At the DFT-PBEsol level, the solute Mn on the (111) surface of Cu in Fm-3m (unreconstructed, with the B step (close-packed, with a triangular microfacet), on the vicinal (332) surface with terraces 11.7 Å wide, one Mn per 7.6 Å of step, with Mn as an adatom on the terrace, in an fcc hollow) shows a magnetic moment of Mn of 4.2 μB.